First-principles data

formula & symmetry & functional & calculated E_g [eV] \\
\hline
PdZnTl2F6 & P4/mmm, no. 123 & DFT-HSE06 & 3.59 \\